Calculated properties

B3LYP-D4/C-PCM predicts that the TS1 structure on the aqueous-phase pathway for Ge–Si scission of GeH2(OH)-SiH3 (a molecular model of SiGe) by the OH⁻ anion (3 further explicit waters, etchant at 1 mol/L, associative path; at this point: Ge-O forms and H transfer) has a Ge-Si distance (bond to the leaving group) of 2.387 Å, a magnitude of the imaginary frequency of 765 cm-1, a Ge-O distance (forming bond) of 2.426 Å and an angle between the forming bond and the bond to the leaving group of 82 degrees. transition-state theory on optB88-vdW//r²SCAN+rVV10 predicts that the reaction [C5H7O2]* + MoCp2H2 → H* + [C5H7O2]MoH(C5H5)2* (MoCp2H2 = bis(cyclopentadienyl)dihydridomolybdenum) at a full inhibitor layer of acetylacetone (enol) (bound by Hacac → C5H7O2* + ½ H2; 3.4 per nm²) on clean TiN(100) (surface cell area 1.78 nm², p = 10 Pa) (remark: not checked against measurements; a structure isn't fully relaxed; from a constrained structure, not a true saddle; the final products' energy is unknown; with estimated vibrations) has a log10 of the net rate per site in s⁻¹, ignoring competing reactions (150 °C) of -65.0, a log10 of the net rate per site in s⁻¹, ignoring competing reactions (250 °C) of -52.7 and a log10 of the net rate per site in s⁻¹, ignoring competing reactions (350 °C) of -44.4. optB88-vdW//rev-vdW-DF2 predicts that OH/Mo(110) (remark: the same calculation in rev-vdW-DF2 missed its lab check) has a formation energy (against H2O(g) and H2(g)) of -1.47 eV. ωB97M-V//ωB97X-D3(BJ) predicts that the gas-phase dissociative ionization e⁻ + PH(iPr) → PH + iPr⁺ + 2 e⁻ (remark: not checked against measurements) has a thermochemical threshold energy at 0 K of 9.93 eV. HISS predicts that a sulfur substitutional on oxygen (S(O)) in alpha-Al2O3 (N↑ − N↓ equivalent to 1 μB at q = +3 and 0 μB at q = +2, higher-lying local minimum at q = +3) (remark: one charge is never the lowest (negative U)) has a mass-weighted displacement ΔQ between the charge states (+3/+2) of 2.65 amu^½ Å and a largest displacement of an atom between the charge states (+3/+2) of 0.35 Å. PBEsol ΔSCF on r²SCAN+rVV10 geometries predicts that a surface Ru atom (bonded to 6 Al and 4 Ru, and to Cl of the adsorbate; level with the adsorbate-free surface's top heavy atom; one of 2 alike) beside reacted NbCl5 (split into Cl3Nb (on Al and Ru) and 2 × Cl (on Al and Ru)) on clean RuAl(110) (1.00 nm⁻² coverage) (remark: its lab check passed, but had no case like this; other products may be lower) has a core-level Ru 3d5/2 binding-energy shift (relative to the substrate's own line) of 0.00 eV. PBE0-D3(BJ)//ωB97X-D3(BJ) gives the gas-phase dissociative ionization e⁻ + Mo(NtBu)Br → Mo(NtBu)⁺ + Br + 2 e⁻ (remark: not checked against measurements) a thermochemical threshold energy at 0 K of 10.33 eV. PBEsol on HSE06 geometries predicts that Cu on In's site in bixbyite In2O3 (space group Ia-3) (charge -1, spin 1/2, on the In site with 6 O at a mean 2.19 Å, about C2 symmetry, nucleus: In with 6 O at 2.13 to 2.23 Å, 3.72 Å from the atom with the most spin, mean of 2 alike) has a quadrupole coupling eQVzz/h of ¹¹⁵In of 112 MHz and a net spin on the atom (in its Voronoi cell) of 0.001 electrons. RPBE on rescaled r²SCAN geometries gives a freestanding 0.61-nm-thick (111)-oriented thin film of CoSi2 (space group Fm-3m, no. 225) (6-atomic-layer slab, both surfaces Si-terminated, unrelaxed spacing of 0.77 Å to the subsurface Co layer, ordered H adlayer (8.2 atoms/nm²) on the top surface, T = 300 K, transport along [10-1]) (remark: not checked against measurements) a ballistic conductance per width (Fermi level shifted by -0.2 eV) of 6.01 G₀/nm, a ballistic conductance per width (Fermi level shifted by -0.1 eV) of 5.23 G₀/nm, a ballistic conductance per width (Fermi level shifted by +0.1 eV) of 4.04 G₀/nm and a ballistic conductance per width (Fermi level shifted by +0.2 eV) of 3.97 G₀/nm. DD-r²SCAN gives a zinc substitutional on silicon (Zn(Si)) in sinoite (N2OSi2) (total magnetization (μB): 1 for q = -1, 0 for q = -2) a mass-weighted displacement ΔQ between the charge states (-1/-2) of 1.55 amu^½ Å and a largest displacement of an atom between the charge states (-1/-2) of 0.13 Å. r2SCAN meta-GGA predicts that an O atom (bonded to 2 Ga and 1 Zn at 1.84 to 1.98 Å) in non-crystalline Ga-Zn oxide of metal composition Ga:Zn = 1:1 (pristine structure from quench run 1) (remark: such values missed their lab check; a learned potential made the glass) has a quadrupole coupling C_Q of ¹⁷O of 5.73 MHz and a field-gradient asymmetry η of 0.52. rev-vdW-DF2 predicts that SiH3(ads) → SiH2(ads) + H(ads) on the W(110) surface (remark: not checked against measurements) has a reaction energy (each species adsorbed separately) of -0.38 eV. r²SCAN on HSE06 geometries predicts that interstitial O in wurtzite GaN (space group P63mc) (charge -1, spin 1/2, about Cs symmetry, nucleus: Ga with 4 N at 1.83 to 1.97 Å, 1.83 Å from the atom with the most spin) (remark: this charge is never the stable one; the isotropic part lacks core polarization; in a test radical the isotropic part was over 25% off the all-electron value) has an isotropic ⁶⁹Ga hyperfine coupling a of -92.7 MHz and an axial ⁶⁹Ga hyperfine coupling b (A∥ = a + 2b) of 3.42 MHz. r2SCAN meta-GGA predicts that a Ga atom (neighbours O at 1.83, 1.84, 1.88 and 1.94 Å; nearest metal Ga at 2.80 Å; 2.63 Å from the defect) at interstitial H (charge 0; as H on metal; nearest metals Ga at 2.1 Å, Ga at 2.1 Å, Ga at 2.6 Å, Ga at 3.0 Å and Ga at 3.1 Å) in non-crystalline In-Ga oxide of metal composition In:Ga = 1:5 (remark: a learned potential made the glass; this method's Ga and In couplings were 30 to 70% too small in two measured radicals; the isotropic part lacks core polarization; this form is never the stable one in HSE06) has an isotropic ⁶⁹Ga hyperfine coupling of -27.6 MHz, a principal ⁶⁹Ga hyperfine value (smallest in size) of -27.2 MHz, a principal ⁶⁹Ga hyperfine value (middle in size) of -27.4 MHz and a principal ⁶⁹Ga hyperfine value (largest in size) of -28.3 MHz. r2SCAN meta-GGA gives the L10 TiAl(101) / 4 atomic planes of hcp Ru(0001) / L10 TiAl(101) junction (bottom layer first, surface-cell ratio 2:4:2, strain ≤ 2.7%, close-packed directions parallel, both leads aligned) (remark: an idealized interface) an interlayer spacing (between the Ru and the upper TiAl) of 2.11 Å, a shortest Ru-Al distance (between the Ru and the upper TiAl) of 2.61 Å and a shortest Ru-Ti distance (between the Ru and the upper TiAl) of 2.64 Å. r2SCAN meta-GGA predicts that an In atom (bonded to 5 O; 3.48 Å from the defect) at an O vacancy (charge +2; the missing O was bonded to 3 In; nearest metals In at 2.2 Å, In at 2.5 Å, Ga at 2.7 Å, Zn at 2.7 Å and Zn at 2.8 Å) in amorphous In-Ga-Zn oxide (In:Ga:Zn = 2:1:1) (remark: not checked against measurements; a learned potential made the glass; includes a lasting rearrangement of the glass; without the cell's charged background, about 0.2 eV higher per unit of positive charge; with the core hole its sign may differ) has an initial-state In 1s binding-energy shift (relative to its element's mean in the defect-free film) of 0.67 eV and an initial-state In 1s binding-energy shift (relative to the same atom without the defect) of 0.42 eV. ωB97X-D3(BJ) gives gaseous TiCl2(OMe)2⁺ (doublet, cation of: dichlorodimethoxotitanium) a Ti-Cl distance (center to ligand) of 2.149 Å, a shortest Ti-O distance (center to ligand) of 1.694 Å, a longest Ti-O distance (center to ligand) of 2.023 Å, a Cl-Ti-Cl angle of 114 degrees, a smallest Cl-Ti-O angle of 105 degrees and a largest Cl-Ti-O angle of 113 degrees. LAK on r²SCAN geometries predicts that an O atom (bonded to 2 In and 1 Ga; 3.10 Å from the defect) at an O vacancy holding two H (charge 0; as two H on metals; the missing O was bonded to 3 Ga; nearest metals Ga at 1.6 Å, Ga at 2.1 Å, Ga at 2.8 Å, Ga at 2.9 Å and Zn at 3.3 Å) in amorphous InGaZnO4 (cooled at 3 K/ps) (remark: such values missed their lab check; a learned potential made the glass; includes a lasting rearrangement of the glass) has a quadrupole coupling C_Q of ¹⁷O of -5.00 MHz. r²SCAN with HSE06 band edges gives the titanium interstitial (Ti(i)) in FeSi-type RuSi (μ_i = μ_i(pure element) for every species) (remark: an unsure finite-size correction; a lower state may be missing; the guest may have taken a host atom's site; not checked against measurements) a formation energy with Fermi level in mid gap of 4.24 eV and a most stable charge with Fermi level in mid gap of 2 e. B2GP-PLYP-D3(BJ)//ωB97X-D3(BJ) predicts that gaseous NiCp2 (name: bis(cyclopentadienyl)nickel) (remark: the singlet is spin-contaminated, so the true gap is probably about twice this) has an electronic energy of the singlet relative to the triplet of 0.42 eV. DFT (PBEsol) predicts that ZrO2 in the tetragonal P42/nmc phase (polar-phase (111) in-plane lattice, ε_∥ = +3%, this phase in its lowest-energy epitaxial orientation) (remark: the same calculation in r2SCAN+rVV10 missed its lab check; the tetragonal cell is distorted, and is tetragonal only on average; functionals disagree widely; the atoms moved further after the cell was relaxed, which leaves some stress) has a mean static permittivity (at fixed strain) of 26.0, a static permittivity normal to the film (at fixed strain, with its fourfold axis at about 55° to the film's normal) of 26.1, a lowest principal static permittivity (at fixed strain) of 17.4, a middle principal static permittivity (at fixed strain) of 27.8 and a highest principal static permittivity (at fixed strain) of 32.7. PBEsol on HSE06 geometries gives an arsenic substitutional on hafnium (As(Hf)) in monoclinic HfO2 (charge -2, spin 1/2, about C1 symmetry, nucleus: As with 2 O at 1.85 to 1.86 Å, part of the defect and with the most spin) (remark: this charge is never the stable one; the isotropic part lacks core polarization; in a test radical the isotropic part was over 25% off the all-electron value) an isotropic ⁷⁵As hyperfine coupling a of -102 MHz and an axial ⁷⁵As hyperfine coupling b (A∥ = a + 2b) of 251 MHz. HSE06 ΔSCF on r²SCAN+rVV10 geometries gives an F atom (bonded to C of the surface) of reacted F2 (split into F (on Si) and CH3F (with CH3 from the slab, with no bond to the surface)) on amorphous SiO2 surface with Si-CH3 species at an areal density of 4.1 nm⁻² (0.69 nm⁻² coverage) (remark: its lab check passed, but had no case like this; one small patch, and a learned potential made the glass; other products may be lower) a core-level F 1s binding energy (from the vacuum level of the adsorbate-free surface, calibrated to one measured line) of 690.97 eV. HSE06 hybrid DFT gives fluorine atom replacing selenium in a free-standing 1T-SnSe2 monolayer (remark: depends on the cell's size; a lower bound, as the guest's own compounds aren't counted; not checked against measurements) a formation energy when neutral (Sn-rich, with F from F2 gas) of -2.77 eV and a formation energy when neutral (Se-rich, with F from F2 gas) of -2.17 eV. r2SCAN meta-GGA predicts that a niobium substitutional on carbon (Nb(C)) in 4H-CSi (space group P6_3mc, no. 186) (Wyckoff 2a site, 4-fold coordinated by Si, mean neighbour distance 1.89 Å) (remark: the spin is unsure) has a unpaired electrons (charge +2) of 1, a unpaired electrons (charge +1) of 0.0, a unpaired electrons (charge 0) of 1, a unpaired electrons (charge -1) of 0.0 and a local moment on the Nb atom (charge +2, in its PAW sphere) of 0.60 μB. r²SCAN + harmonic transition-state theory predicts that a Si dangling bond (backed by three Si, a centre of the Pb family) near the interface of Si(001)/SiO2 interface, model 2 (1.2 Å into the Si from interface 2, total charge 0, reaction: Si-H + HF → Si-F + H2) (remark: one path at one site in one model; only H's modes are counted; no tunnelling; not checked against measurements) has a kinetic isotope effect on the forward rate, hydrogen over deuterium (at 125 °C) of 2.6 and a kinetic isotope effect on the forward rate, hydrogen over deuterium (at 400 °C) of 1.9. CCSD(T)//ωB97X-D3(BJ) gives the gas-phase dissociative electron attachment e⁻ + SiH2(SMe) → SiH2⁻ + SMe (remark: not checked against measurements) a thermochemical threshold energy at 0 K of 1.62 eV. r²SCAN-D4//ωB97X-D3(BJ) predicts that the gas-phase dissociation Co(CO)2(NO)(NCMe) → Co(CO)(NO)(NCMe) + CO (NCMe: acetonitrile) (remark: not checked against measurements) has a bond dissociation energy at 0 K of 1.66 eV. ωB97M-V//PBE0-D3(BJ) predicts that the gas-phase reaction IrCp(CO)(NCMe) → IrCp(CO) + MeCN (NCMe: acetonitrile) (remark: not checked against measurements; a ground state's spin is unsure) has a bond dissociation enthalpy at 298 K of 146.7 kJ/mol, a Gibbs energy of reaction at 298 K and 1 bar of 101 kJ/mol, a Gibbs energy of reaction at 500 K and 1 bar of 67 kJ/mol and a Gibbs energy of reaction at 700 K and 1 bar of 35 kJ/mol. r2SCAN meta-GGA gives an O atom (bonded to 3 Zn; 3.05 Å from the defect) at an O vacancy (charge +2; the missing O was bonded to 4 Zn; nearest metals Zn at 2.2 Å, Zn at 2.3 Å, Zn at 2.5 Å, Zn at 2.6 Å and Zn at 2.7 Å) in In-Ga-Zn oxide (amorphous, 1:3:6 metal atomic ratio) (remark: not checked against measurements; a learned potential made the glass; without the cell's charged background, about 0.2 eV higher per unit of positive charge; with the core hole its sign may differ) an initial-state O 1s binding-energy shift (relative to its element's mean in the defect-free film) of 0.34 eV and an initial-state O 1s binding-energy shift (relative to the same atom without the defect) of 0.63 eV. r²SCAN + T-matrix and Boltzmann transport predicts that a tin substitutional (Sn(Si)) in diamond cubic Si (space group Fd-3m, no. 227) (charge state 0, 1×10²⁰ defects per cm³) (remark: this method missed its lab check) has a lattice thermal conductivity at 300 K (with only the defect's mass change) of 76.5 W/(m K) and a lattice thermal conductivity at 300 K (with only the defect's force-constant change) of 146 W/(m K). r2SCAN meta-GGA predicts that N_O in amorphous Ga-Zn oxide (Ga:Zn = 2:1) (on a threefold-coordinated O site with Ga neighbors at 1.89, 1.93 and 1.96 Å in the pristine host) (remark: a learned potential made the glass; not checked against measurements, and a related check on crystals missed; a single hole may be bound too weakly; one site in one model; includes a lasting rearrangement of the glass) has a transition level below conduction band (+1/0) of 1.17 eV, a transition level below conduction band (0/-1) of 1.29 eV, a transition level above valence band (+1/0) of 0.38 eV and a transition level above valence band (0/-1) of 0.26 eV.